When a neutral Mo vacancy in W3Mo (space group P2/m) (32-atom cell) is calculated with DFT (PBE), the density of states within about 0.4 eV of the Fermi level is 0.527 states/eV per atom.
We ran DFT (PBE) on the (010) surface plane of orthorhombic HfTiSi<sub>4</sub> (space group Amm2) (5.4 Å thick film) and found that its density of states within about 0.2 eV of the Fermi level is 0.812 states/eV per atom.
When a neutral vacant Mg site (site 2 of 4) in hexagonal MgS (space group P6<sub>3</sub>mc) (supercell of 48 atoms) is calculated with revPBE, the net spin moment of the cell is 1.996 μB and the largest spin moment on one atom is 0.297 μB.
We ran DFT (PBEsol) on the (100) surface plane of monoclinic Sc<sub>3</sub>In<sub>2</sub>N<sub>5</sub> (space group C2/m) (4.6 Å thick film) and found that its surface energy is 2.4 J/m2.
When the (110) surface plane of tetragonal HfTiN<sub>2</sub> (space group P4/mmm) (11.1 Å thick film) is calculated with DFT (PBEsol), the density of states within about 0.2 eV of the Fermi level is 0.404 states/eV per atom.
When monoclinic FeMoPSb (space group Pm) is calculated with DFT (PBE), the density of states within about 0.4 eV of the Fermi level is 0.803 states/eV per atom, the spin polarisation near the Fermi level is -19.57 % and the largest spin moment on one atom is 1.063 μB.
We ran TPSS on the (100) surface of Ga2Al3P2As3 (space group Imm2) (4.0 Å film) (remark: doubtful: it includes the strain energy of another functional's geometry) and found that its surface energy is 0.6 J/m2.
We ran PBE+D3(BJ) on a two-dimensional crystal of rhombohedral BiSbSe<sub>3</sub> (space group R3m) (3-layer) (remark: doubtful) and found that its electron affinity is 5.0 eV.
When the (10-10) surface of InAlO3 (space group P63/mmc) (5.6 Å film) is calculated with hybrid DFT (HSE06), the ionization energy is 7.1 eV.
When a two-dimensional crystal of SnGeSb<sub>4</sub>Se<sub>8</sub> is calculated with DFT (PBEsol), the electron affinity is 4.9 eV.
We ran PBEsol+D3 on a (110)-cut slab of BeAlB (about 9 Å thick, with magnesium in place of the outermost aluminum) (remark: doubtful) and found that its density of states within about 0.2 eV of the Fermi level is 0.280 states/eV per atom.
We ran WC on the (010) surface plane of monoclinic K<sub>2</sub>PbSiTe<sub>4</sub> (space group C2/m) (8.4 Å thick film) and found that its ionization energy is 4.3 eV.
We ran DFT (PBE) on the (100) surface plane of D022 ZrAl<sub>3</sub> (space group I4/mmm) (7.9 Å thick film) and found that its density of states within about 0.2 eV of the Fermi level is 0.682 states/eV per atom.
We ran DFT (PBE) on monoclinic RuIr<sub>2</sub>NiSi<sub>8</sub> (space group P2/m) and found that its volume is 15 Å³/atom.
When Ni substituting for Co in B2 CoAl (space group Pm-3m) (25% Ni) is calculated with DFT (PBEsol), the lattice constant a is 2.835 Å, the mean distance from the doped site to its 8 nearest neighbours is 2.455 Å and the change in volume per atom is 1.324 %.
We ran DFT (PBE) on the (001) surface plane of tetragonal CoCu<sub>2</sub> (space group I4/mmm) (5.6 Å thick film) and found that its surface energy is 1.5 J/m2.